DFT results

## monoclinic Sn₂Mg₂P₃As (C2, No. 5)
PBEsol results
CBM effective mass: 0.11 m0

## triclinic ZnMg₄SSe₄ (P1, No. 1), -2% [001] uniaxial strain
PBEsol results
CBM effective mass: 0.18 m0

## triclinic C₂H₇N₃S₂ (P1̄, No. 2)
HSE06+D3 results
CBM effective mass: 1.99 m0

## trigonal Nb₂Pt₃S₈ (P3̄m1, No. 164)
LDA results
CBM effective mass: 0.98 m0

## monoclinic BiAlO₃ (C2/m, No. 12), (001) in-plane biaxial strain of +1%
r2SCAN+D3(BJ) results
CBM effective mass: 0.74 m0

## hexagonal Kr (P6₃/mmc, No. 194)
HSEsol results
CBM effective mass: 0.53 m0
experiment: Kr (solid, Fm-3m): electron mass 0.5 m_e (from Wannier series of methyl iodide impurity, impurity absorption spectra)

## orthorhombic Ga₂STe₂ (Imm2, No. 44), (100) in-plane biaxial strain of +1.5%
HLE17 results
CBM effective mass: 0.26 m0

## tetragonal ZnCd₄S₅ (I4̄m2, No. 119)
WC results
CBM effective mass: 0.13 m0

## PbGe2SeTe2 (Immm)
PBEsol results
remark: doubtful: the gap is so narrow that the bands may be inverted
CBM effective mass: 0.10 m0

## zincblende BeS (F4̄3m, No. 216), (111) in-plane biaxial strain of +1.5%
HSE06 results
CBM effective mass: 0.36 m0

## CsGeSbI6 (P-31c)
PBEsol results
CBM effective mass: 0.52 m0

## monoclinic C₆H₁₄O₅ (C2, No. 5), pressure: 3 GPa
HISS results
CBM effective mass: 2.82 m0

## tetragonal MgLi₂GeTe₄ (I4̄, No. 82)
HSE12 results
remark: doubtful
CBM effective mass: 0.53 m0

## Sc2VAsO8 (I-4)
r2SCAN results
CBM effective mass: 3.49 m0

## monoclinic SnCs₂BrCl₃I₂ (Cm, No. 8)
PBEsol results
CBM effective mass: 0.36 m0

## urea (CH₄N₂O)
rVV10 results
CBM effective mass: 0.75 m0

## triclinic C₁₈H₁₆N₂O₄ (P1̄, No. 2), pressure: 3 GPa
HISS results
remark: doubtful
CBM effective mass: 2.52 m0

## orthorhombic Zn₃Hg₂MgTe₆ (Pmm2, No. 25), pressure: 1 GPa
PBEsol results
CBM effective mass: 0.06 m0

## cubic InScBr₆ (Fm3̄m, No. 225)
HSE06 results
CBM effective mass: 0.25 m0

## rhombohedral YLu₃O₆ (R3̄, No. 148)
r2SCAN results
CBM effective mass: 0.43 m0

## CO₂-III (Cmce, No. 64), pressure: 0.5 GPa
r2SCAN+D4 results
CBM effective mass: 0.71 m0

## KNbO3 (Pm-3m), at 8 GPa
MVS results
CBM effective mass: 0.41 m0

## orthorhombic AlIn₄P₃Sb₂ (Imm2, No. 44)
HSE06 results
CBM effective mass: 0.07 m0

## tetragonal AlNaSiO₄ (I4̄, No. 82)
rSCAN results
CBM effective mass: 0.49 m0

## C4Te6 (P21/c)
LDA results
CBM effective mass: 0.54 m0

## CsRbH2Cl4 (I422), at 0.5 GPa
LDA results
CBM effective mass: 0.41 m0

## monoclinic GaAuAg₂F₆ (C2/m, No. 12)
HSE12s results
CBM effective mass: 0.84 m0

## orthorhombic Al₃GaSbPAs₂ (Imm2, No. 44), 100% unlike-species pairs, Imm2 ordering
r2SCAN+D3(BJ) results
CBM effective mass: 0.18 m0

## hexagonal Ga₄Se₃S (P6₃mc, No. 186), pressure: 1.5 GPa
AK13 results
CBM effective mass: 0.64 m0

## rhombohedral SrUO₄ (R3̄m, No. 166)
optB88-vdW results
remark: doubtful
CBM effective mass: 3.88 m0

## ScInPbCl6 (P312)
HSE06 results
CBM effective mass: 3.06 m0

## monoclinic HfCl₄ (P2/c, No. 13), (001) in-plane biaxial strain of +1%
LDA results
CBM effective mass: 2.52 m0